Calculated properties

At the PET-OMat-S+D3(BJ) (machine-learned potential) level, Cs2InBr5 (I4mm) shows a GH of 3.33 GPa, a Young's modulus E in the Hill approximation of 9.03 GPa, an elastic stiffness c11 of 14.14 GPa, an elastic stiffness c12 of 7.40 GPa, an elastic stiffness c13 of 9.22 GPa and an elastic stiffness c33 of 13.54 GPa. According to PET-OMat-S (machine-learned potential), tetragonal SrAl2S4 (I422) has a GH of 21.44 GPa, a Young's modulus E in the Hill approximation of 53.73 GPa, an elastic stiffness c11 of 53.48 GPa, an elastic stiffness c12 of 23.99 GPa, an elastic stiffness c13 of 16.96 GPa and an elastic stiffness c33 of 116.1 GPa. At the MACE-MPA-0 (machine-learned potential) level, rhombohedral Ba2AgSi (R3m) shows a GH of 9.88 GPa, a Young's modulus E in the Hill approximation of 25.39 GPa, an elastic stiffness c11 of 51.02 GPa, an elastic stiffness c12 of 13.02 GPa, an elastic stiffness c13 of 10.23 GPa and an elastic stiffness c33 of 22.30 GPa. At the Stillinger-Weber (force field) level, HgZnS2 (I-42d) shows a GH of 23.06 GPa, a Young's modulus E in the Hill approximation of 62.74 GPa, an elastic stiffness c11 of 101.8 GPa, an elastic stiffness c12 of 63.19 GPa, an elastic stiffness c13 of 61.97 GPa and an elastic stiffness c33 of 95.86 GPa. According to MACE-MPA-0 (machine-learned potential), AgAu3Hg4S4 (P-1) has a GH of 7.18 GPa, a Young's modulus E in the Hill approximation of 19.57 GPa, a highest Γ-point phonon frequency of the simulation cell of 331.5 1/cm, a polycrystalline Poisson's ratio ν (Hill average) of 0.362, a longitudinal sound speed in the polycrystalline material of 1.973 km/s and a polycrystalline shear wave velocity of 0.916 km/s. According to PET-MAD-S 1.6+D3(BJ) (machine-learned potential), monoclinic Na4H4ClF7 (Cm) has a GH of 12.39 GPa, a Young's modulus E in the Hill approximation of 32.94 GPa, a highest Γ-point phonon frequency of the simulation cell of 2315 1/cm, a formation energy referenced to the Pnnm phases of NaHF2 and NaHCl2 of 19.84 meV per atom, a polycrystalline Poisson's ratio ν (Hill average) of 0.329 and a longitudinal sound speed in the polycrystalline material of 4.564 km/s. According to PET-MAD-S 1.6 (machine-learned potential), monoclinic Cs4Pb4I3Cl9 (Pm) has a GH of 7.08 GPa, a Young's modulus E in the Hill approximation of 18.38 GPa, a highest Γ-point phonon frequency of the simulation cell of 220.2 1/cm, a formation energy referenced to the Pnma phases of CsPbI3 and CsPbCl3 of 15.72 meV per atom, a polycrystalline Poisson's ratio ν (Hill average) of 0.297 and a longitudinal sound speed in the polycrystalline material of 2.315 km/s. At the PET-OMAD-S (machine-learned potential) level, HfSnS3Se (Imm2) shows a GH of 25.47 GPa, a Young's modulus E in the Hill approximation of 62.86 GPa, a polycrystalline Poisson's ratio ν (Hill average) of 0.234, a longitudinal sound speed in the polycrystalline material of 3.629 km/s, a polycrystalline shear wave velocity of 2.139 km/s and an elastic Debye temperature θD of 246.4 K. According to PBEsol, monoclinic Na6LaLuAs4 (C2/m) has a GH of 26.27 GPa, a Young's modulus E in the Hill approximation of 64.99 GPa, a formation energy referenced to the P-3m1 phases of Na3LaAs2 and Na3LuAs2 of 9.606 meV per atom, a polycrystalline Poisson's ratio ν (Hill average) of 0.237, a longitudinal sound speed in the polycrystalline material of 4.065 km/s and a polycrystalline shear wave velocity of 2.387 km/s. According to SevenNet-l3i5 (machine-learned potential), Sr2PrSbO6 (P21/c) has a GH of 58.45 GPa, a Young's modulus E in the Hill approximation of 151.0 GPa and a polycrystalline Poisson's ratio ν (Hill average) of 0.292. According to PET-OMat-S (machine-learned potential), VWSn (I4/mmm) has a GH of 57.32 GPa, a Young's modulus E in the Hill approximation of 149.8 GPa, an elastic stiffness c11 of 223.5 GPa, an elastic stiffness c12 of 89.10 GPa, an elastic stiffness c13 of 92.56 GPa and an elastic stiffness c33 of 175.1 GPa. At the MACE-MPA-0 (machine-learned potential) level, Y4Ga2Sn3Ge (Cm) shows a GH of 32.51 GPa, a Young's modulus E in the Hill approximation of 83.18 GPa, a highest Γ-point phonon frequency of the simulation cell of 184.2 1/cm, a formation energy referenced to the Immm phases of Y2GaGe2 and Y2GaSn2 of 15.01 meV per atom, a polycrystalline Poisson's ratio ν (Hill average) of 0.279 and a longitudinal sound speed in the polycrystalline material of 4.153 km/s.